Mg2CdHg2Te5 (C222) | mTASK | electron effective mass: 0.15 m0